{"compound": "IrSr₃O₆", "space_group": "P2₁/c, monoclinic", "method": "HSE06", "calculated direct band gap [eV]": 2.08}